First-principles data

With HSE06, we obtain for Cu6TiWTe8 in F-43m a total magnetic moment per atom of 0.00 μB/atom.
Calculations on Rb<sub>5</sub>NiO<sub>4</sub> in Pbca with r²SCAN+U (remark: the magnetic order is undecided) yield a total magnetic moment per atom of 0.00 μB/atom.
With HSE06, we obtain for zirconium germanate (ZrGeO<sub>4</sub>) in Cmmm a total magnetic moment per atom of 0.00 μB/atom.
Calculations on Ba<sub>3</sub>GeO<sub>4</sub> in Pmn2<sub>1</sub> with HSE06 yield a total magnetic moment per atom of 0.00 μB/atom.